Computed values

1. Si4GeC3 (space group P-43m, no. 215), In dopant on a Si site (In_Si), on 1 of 16 sublattice sites: DFT-PBE (remark: doubtful) ΔE_sub 1.7 eV
2. zinc-blende SiC, N dopant on a C site (N_C), on 1 of 16 sublattice sites: DFT-PBE ΔE_sub -0.3 eV